| Crystal | System | Theory | Si-As distance (bond to the leaving group) [Å] |
|---|---|---|---|
| first intermediate in the aqueous cleavage of the Si-As bond of SiH2(OH)-AsH2 (a cluster model of arsenic-doped silicon) by OH⁻ with N(CH3)4⁺ | 3 further explicit waters, etchant at 1 mol/L, its parts already together, associative path; at this point: adduct | B3LYP-D4/C-PCM | 2.694 |